Q: What does SevenNet-l3i5 (machine-learned potential) give for CaRhBr6 [R-3, No. 148]?
A: The volume per atom is 29.9 A^3/atom.

Q: What does BLYP+D3(BJ) give for BaP2O4H4 [Ccce] (remark: doubtful: it relaxed to a cell whose proportions differ from the given one's by over 8%)?
A: The directional harmonic mean hole mass ⟨1/m_h*⟩⁻¹ is 1.364 m_0.

Task: estimate the DFT-PBEsol result for BaLaCuS2Se [Cmcm, No. 63] ((100) in-plane biaxial strain of -1.5%).
Answer: volume per atom 25.1 A^3/atom

Q: What does PET-OMat-S (machine-learned potential) give for Sb2B3N3P2 [R3m] (remark: doubtful: it includes the strain energy of another functional's geometry)?
A: The formation energy from the elements is 0.20 eV per atom.

Task: estimate the mBEEF result for TaPd2Cu [P4/mmm, No. 123].
Answer: electronic density of states near the Fermi level (within about 0.2 eV) 0.528 states/eV per atom and Fermi velocity averaged over the Fermi surface 4.969 10⁵ m/s

Q: What does DFT-PBEsol give for WO3 [P-421m] (+0.5% biaxial strain in the (110) plane)?
A: The energy difference ΔE with respect to the unstrained lattice is 0.446 meV atom⁻¹ and the direction-averaged in-plane stress σ_ip (positive for tension) is 1.227 GPa.

Task: estimate the DFT-PBEsol result for AgPS [Pnma].
Answer: volume per atom 20.1 A^3/atom

Task: estimate the DFT (LDA) result for a free-standing 2D crystal of tin(IV) sulfide (both in-plane lattice constants changed by -1.2%).
Answer: electron affinity 5.34 eV